DFT results

We ran r2SCAN+rVV10 on a loss peak (mostly the O-H stretch of OH bonded to Hf and Si) in the infrared difference spectrum (after less before, reacting groups only, field normal to the surface, 20 cm-1 line width) of the step Hf-O-H* + InMe3 → Hf-O-InMe2* + CH4 (earlier: HfCl4 binds at O-H and loses Cl as HCl, then H2O replaces the grafted group's Cl with OH, releasing HCl (three times)) on α-cristobalite SiO2(101) slab bearing 4.9 single silanols (≡Si-OH) per square nanometer of surface (in-plane cell area of 1.6 nm²) (remark: not checked against measurements; the product may have lower forms) and found that its loss of infrared intensity per cell, expressed as that of a single line of equal height is 14 km/mol.